Simulation summary

compound & space group & case & method & magnetic moment per atom [Bohr magnetons per atom] \\
\hline
Cu4 Ti3 & #139 & (001) plane strained biaxially by -1% & DFT (r2SCAN) & 0.07 \\